N-incorporated SiO₂ on Si(001), Si atom (bonded to 2 O at 1.62 to 1.64 Å and 2 N at 1.72 to 1.74 Å; 1.2 Å into the amorphous SiO2 from the interface) in a stack / PBEsol ΔSCF on HSE06 geometries (remark: atoms' shifts narrowly missed their lab check; one small model of the interface; the frozen core made Si's shifts 12% too large in test molecules; includes this model's interface dipole) / ΔE_B(Si 2p) referenced to the average line position inside the silicon: 2.97 eV / initial-state Si 2p CLS (vs. Si interior average): 1.43 eV / ΔBE(Si 2p) from final-state screening (vs. silicon interior average): 1.54 eV
MoF₂* → MoF* + F* on Mo(321) / harmonic transition-state theory on r2SCAN+rVV10//rev-vdW-DF2 (remark: the same calculation in rev-vdW-DF2 missed its lab check on barriers) / log₁₀ of the forward rate constant k_f (s⁻¹) at 200 °C: 12.9 / log₁₀ of the forward rate constant k_f (s⁻¹) at 300 °C: 12.9 / log₁₀ of the forward rate constant k_f (s⁻¹) at 400 °C: 12.9 / log10 k_b (s⁻¹ per site, unit coverages) at 300 °C: 6.5
zinc-blende GaP (space group F-43m), interstitial Ga, charge 0, spin 1/2, about Cs symmetry, nucleus: P with 4 Ga at 2.35 to 2.36 Å, 5.31 Å from the atom with the most spin, mean of 2 alike / DD-PBE0 on HSE06 geometries (remark: this charge is never the stable one; the state is in doubt) / Voronoi spin population of the atom: 0.012 electrons
H₂S on clean ZrN(100), coverage 0.73 per nm², reacted: split into SH (on Zr) and H (on Zr), 1 S-H bond opened / r2SCAN+rVV10 (remark: this method missed its lab check; other products may be lower) / reactive adsorption energy E_ads vs. gas-phase adsorbate (more negative = stronger binding): -2.33 eV
amorphous TiO₂ surface with an OH density of 4.1 nm⁻², reaction O-[C3H9Si]* + MoO2Cl2 → O-MoOCl2(O[C3H9Si])* at a full inhibitor layer of (dimethylamino)trimethylsilane (bound by SiMe3(NMe2) + H* → SiC3H9* + C2H7N; 3.4 per nm²), 1.46 nm² supercell, gas pressure 10 Pa / transition-state theory on r2SCAN+rVV10 (remark: not checked against measurements; one patch of a glass that a learned potential made; the product can fall back, so it assumes a further step that takes 1 s; with estimated vibrations) / log10(r_net / s⁻¹) per site at 250 °C, competing reactions neglected: -8.9 / log10(r_net / s⁻¹) per site at 400 °C, competing reactions neglected: -9.6 / log10(r_net / s⁻¹) per site at 550 °C, competing reactions neglected: -10.4
an isolated pair of neutral Si and Cs atoms, lowest electronic state found, classical scattering by the repulsive part of the potential, by centre-of-mass energy / scalar-relativistic CCSD(T) (remark: not checked against measurements) / momentum-transfer cross section at 100 eV: 4.75 Å² / momentum-transfer cross section at 300 eV: 2.66 Å²
dissociative electron ionisation of isolated AlCl₃(OH₂) (products: AlCl₃, H₂O⁺, 2 e⁻) / PBE0-D3(BJ)//ωB97X-D3(BJ) (remark: not checked against measurements) / thermochemical threshold E_th(0 K): 13.51 eV
amorphous SiO₂ surface with an OH density of 4.1 nm⁻², reaction [C2H3O2]* + Ru(EtCp)(NC4H4) → EtCp* + [C2H3O2]Ru(NC4H4) (Ru(EtCp)(NC4H4) = (ethylcyclopentadienyl)(pyrrolyl)ruthenium) at a full inhibitor layer of acetic acid (bound by AcOH + OH* → C2H3O2* + H2O; 3.4 per nm²), 1.45 nm² supercell, gas pressure 10 Pa / transition-state theory on r2SCAN+rVV10 (remark: not checked against measurements; a higher saddle may lie on the way; from a constrained structure, not a true saddle; one patch of a glass that a learned potential made; the by-product is still bonded; the slab has a lower form; with estimated vibrations) / log10(r_net / s⁻¹) per site at 150 °C, competing reactions neglected: -29.0 / log10(r_net / s⁻¹) per site at 250 °C, competing reactions neglected: -22.9 / log10(r_net / s⁻¹) per site at 350 °C, competing reactions neglected: -18.9
amorphous SiO₂ (OH/Si = 1/6, modeled as Si₃₆O₇₅H₆), one Xe atom, single-cell bottleneck, center-to-nearest-atom distance 1.1 Å in the pristine glass, closest approach 2.69 Å between Xe and H / transition-state theory on r2SCAN+rVV10 (remark: not checked against measurements; the glass is a bond-switching model; uncertain by an order of magnitude or more; a real film may be far more permeable) / cell-specific log10 permeability (mol/(m s Pa), dilute gas, T = 25 °C): -37.4 / cell-specific log10 permeability (mol/(m s Pa), dilute gas, T = 200 °C): -28.9 / cell-specific log10 permeability (mol/(m s Pa), dilute gas, T = 400 °C): -24.5
amorphous In-Ga oxide (In:Ga = 3:1), In atom (bonded to 5 O; 3.21 Å from the defect) at an O vacancy (charge +2; the missing O was bonded to 4 In; nearest metals In at 2.4 Å, In at 2.5 Å, In at 2.6 Å, In at 3.1 Å and In at 3.2 Å) / LAK on r2SCAN geometries (remark: such values missed their lab check, which had only other elements; a learned potential made the glass; includes a lasting rearrangement of the glass) / ¹¹⁵In C_Q: 171 MHz
CH3CH2CH2 adsorbed on Ni/Si-terminated NiSi(111) / rev-vdW-DF2 (remark: this method missed its lab check) / energy of formation from CH₄(g) and H₂(g): 0.73 eV
amorphous phase of InGaZnO₄ (3 K/ps quench), In atom (bonded to 6 O; 2.96 Å from the defect) at interstitial H (charge -1; as a hydroxyl; nearest metals Ga at 2.3 Å, Zn at 2.5 Å, Zn at 2.6 Å, In at 3.0 Å and Zn at 3.1 Å) / HSE06 on r2SCAN geometries (remark: such values missed their lab check, which had only other elements; a learned potential made the glass; it may ionize in a larger cell; metals trap two of the electrons, and in HSE06 such forms are almost never as stable as charge +1) / ¹¹⁵In C_Q: -260 MHz
Σ99 (557)[1-10] symmetric tilt grain boundary in diamond-cubic C / r²SCAN (remark: not checked against measurements; a lower structure may exist) / excess energy of the grain boundary per unit area: 2.668 J m⁻² / GB excess volume per unit area: 0.24 Å
Y,Mo-codoped polar orthorhombic ZrO₂ (Pca2₁) with 12.5% Y and 6.25% Mo on the cation sites, no applied stress, random alloy modelled by one Zr₂₆Y₄Mo₂O₆₄ SQS, single-domain, axis convention: 1 the longest axis, 3 parallel to P on the fluorite-referenced branch / r2SCAN+rVV10 (remark: not checked against measurements) / d33,f with in-plane substrate clamping, along c: -5.86 pm/V
C₂H₄NO₂⁻ binding to [Cu(H₂O)₄]⁺ in water to give [Cu(C₂H₄NO₂)(H₂O)] with release of 3 H₂O, ligand, in any protonation state: glycinate / ωB97M-V/C-PCM//B3LYP-D4 with no outer waters (remark: the same calculation in ωB97M-V/SMD missed its lab check) / log10 K_assoc at T = 25 °C: 12.8
free-standing HfO₂ slab (parent phase: polar orthorhombic Pca21, orientation: (001), cation layers: 3), bulk polarization along c, pristine surfaces / HSE06 on r2SCAN+rVV10 geometries (remark: not checked against measurements; it may have no barrier to the lower form; only metastable; the k-mesh can miss a band edge) / ionisation potential at the positive polar surface: 5.15 eV / IP on the negative side of the polarization: 7.95 eV / electron affinity χ of the positively poled surface: 2.13 eV / E_vac − E_CBM at the negative polar face: 4.93 eV / computed VBM–CBM gap (counting any surface states): 3.0 eV
isolated system of one neutral scandium atom and one neutral rhodium atom, lowest electronic state found, unrestricted calculation / scalar-relativistic r2SCAN / ⟨S²⟩(R = 1.2 Å): 0.00 / ⟨S²⟩(R = 1.3 Å): 0.00 / ⟨S²⟩(R = 1.4 Å): 0.00 / ⟨S²⟩(R = 1.5 Å): 0.05 / ⟨S²⟩(R = 1.6 Å): 0.00 / ⟨S²⟩(R = 1.8 Å): 0.00
Al₂Cu (space group I4/mcm, tetragonal), ideal stoichiometry / PBEsol + transition-state theory with r2SCAN vibrations (remark: the same calculation in r2SCAN missed its lab check on diffusion in compounds; a lower path may exist) / activation energy for net-transport (non-tracer) diffusion of whole formula units in the basal plane at 300 °C: 2.25 eV / log10 of the mass-transport (not tracer) diffusion coefficient of whole formula units in cm²/s at 100 °C in the basal plane: -30.0 / log10 of the mass-transport (not tracer) diffusion coefficient of whole formula units in cm²/s at 300 °C in the basal plane: -19.3 / log10 of the mass-transport (not tracer) diffusion coefficient of whole formula units in cm²/s at 400 °C in the basal plane: -16.4
an isolated pair of neutral Ni and Zn atoms, lowest electronic state found, head-on collision, by centre-of-mass energy / scalar-relativistic LDA (remark: not checked against measurements) / minimum internuclear distance at a collision energy of 1 eV: 1.691 Å / minimum internuclear distance at a collision energy of 3 eV: 1.591 Å / minimum internuclear distance at a collision energy of 10 eV: 1.415 Å / minimum internuclear distance at a collision energy of 30 eV: 1.213 Å / minimum internuclear distance at a collision energy of 100 eV: 0.976 Å / minimum internuclear distance at a collision energy of 300 eV: 0.760 Å
bare TiN(100), reaction Ru(tmm)(CO)3 → Ru(tmm)(CO)2* + CO* (Ru(tmm)(CO)3 = tricarbonyl(trimethylenemethane)ruthenium) at a full inhibitor layer of butylphosphonic acid (bound by BuPO3H2 → PC4H10O3* + ½ H2; 5.6 per nm²), less one molecule per cell,, 1.78 nm² cell, gas at 10 Pa / transition-state theory on rev-vdW-DF2//r2SCAN+rVV10 (remark: not checked against measurements; from a constrained structure, not a true saddle; the final products' energy is unknown; with estimated vibrations) / log10(r_net / s⁻¹) per site at 150 °C, competing reactions neglected: -47.3 / log10(r_net / s⁻¹) per site at 250 °C, competing reactions neglected: -38.7 / log10(r_net / s⁻¹) per site at 350 °C, competing reactions neglected: -32.9
SiHCl₃* → SiHCl₂* + Cl* step on the Si-terminated PtSi(011) slab (axes b < a < c) / rev-vdW-DF2 (remark: not checked against measurements) / ΔE_r (each adsorbed species calculated separately): -1.38 eV
amorphous indium gallium oxide (In:Ga = 1:5 in atomic ratio) with interstitial hydrogen, 180-atom supercell, sample 4, E_F at the CBM, referenced to ½H₂ / HSE06 (remark: a learned potential made the glass; not checked against measurements; includes a lasting rearrangement of the glass) / defect formation energy at the lowest-energy site (q = -1, OH beside two trapped electrons): -0.18 eV
TiC (space group Fm3̄m, cubic), W interstitial migration / RPBE on r2SCAN geometries (remark: not checked against measurements; a lower, disordered structure isn't counted) / migration barrier in all three dimensions: 1.73 eV / transition-state solution energy of W, highest saddle, vs. elemental bulk W: 10.26 eV / E_int − E_min, with E_int for the true interstitial and E_min for the lowest-energy form, on a host site: 1.28 eV / E_m for the direct interstitial mechanism, solute never residing on a host site: 1.25 eV
gaseous Mo(CO)3(CNMe)⁺, doublet, cation of: tricarbonyl(methyl isocyanide)molybdenum / PBE0-D3(BJ)//ωB97X-D3(BJ) / ΔE_el(doublet → quartet): 0.39 eV
Ir (space group Fm3̄m, cubic), randomly placed interstitial B atoms, c = 5.8/100 per lattice site / r2SCAN on PBEsol geometries / N(E_F): 0.87 states/(eV atom)
AlTi₂C (space group P6₃/mmc, hexagonal), Co_Ti / PBEsol on r2SCAN geometries (remark: not checked against measurements) / E_sol(Co), μ_Co = E_bulk(Co), μ_Ti = E_bulk(Ti): 2.15 eV
c-[C(C)CHCHC(CC)CHCH]* + O* → c-[C(C)CCHC(CC)CHCH]* + OH* on Ru(0001) / harmonic transition-state theory on RPBE//rev-vdW-DF2 (remark: the barrier may be too low, as DFT didn't follow the whole path) / common logarithm of the rate constant of the forward reaction in s⁻¹ per site, at 200 °C and unit coverages: -7.1 / common logarithm of the rate constant of the forward reaction in s⁻¹ per site, at 300 °C and unit coverages: -3.5 / common logarithm of the rate constant of the forward reaction in s⁻¹ per site, at 400 °C and unit coverages: -0.9 / log10 k_b (s⁻¹ per site, unit coverages) at 300 °C: 5.4
amorphous indium gallium zinc oxide with an atomic ratio of In:Ga:Zn = 3:1:1, O atom (bonded to 4 In at 2.18 to 2.32 Å), sample 2, generated by quenching, no defect introduced / LAK on r2SCAN geometries (remark: such values missed their lab check; a learned potential made the glass) / NQCC C_Q for ¹⁷O: -1.61 MHz
a bilayer of H-MoSTe (Te-Mo-S from the bottom) on WSe2 midway between AbA BcB and AbA CaC stacking, sites lettered from the bottom, anions in capitals, strained to a common lattice / optB86b-vdW (remark: not checked against measurements; sensitive to the choice of valence shells) / total energy referenced to the AbA BcB-stacked structure: 12.02 meV per unit cell / perpendicular distance between facing atomic planes of neighbouring layers: 3.513 Å
Si2ON2 (space group Cmc21), interstitial Ag, in the growth that favours it most, with chemical potentials relative to the elements of 0 eV for Ag / r2SCAN with HSE06 band edges (remark: a lower state may be missing; not checked against measurements) / E_form at the VBM (q = +1): -0.80 eV / E_form at the VBM (q = 0): 4.18 eV / E_form at the VBM (q = -1): 9.12 eV / energy of defect formation with the Fermi level at the gap centre: 2.51 eV
cleavage of the SiHI–H bond in gas-phase SiH₂I / B2GP-PLYP-D3(BJ)//ωB97X-D3(BJ) (remark: not checked against measurements) / energy required to break the bond at T = 0 K: 2.50 eV
silicon (space group Fd-3m) with a substitutional nitrogen concentration of 1.5×10²¹ atoms/cm³ (3.12 at.%), ordered neutral dopants, r2SCAN lattice parameters of the pristine host, site symmetry 3m, spin-orbit coupling neglected / TASK on r2SCAN geometries (remark: not checked against measurements) / computed host E_g without dopants: 1.024 eV